Calculated properties

1. ZrNi4P2 (zirconium nickel phosphide) (space group P4_2/mnm): PBE volume 12.3 Å³ per atom